Calculated properties

At the harmonic transition-state theory on r2SCAN+rVV10//rev-vdW-DF2 level, scission of chemisorbed RuO(OH) into adsorbed RuO₂ and adsorbed H on CsCl-type RuSi(110) with Ru/Si termination (remark: the same calculation in rev-vdW-DF2 missed its lab check on barriers; the surface itself rearranges) shows a log₁₀(k_−1/s⁻¹), reverse step, per site with θ = 1 for each reacting adsorbate, T = 300 °C of 1.3.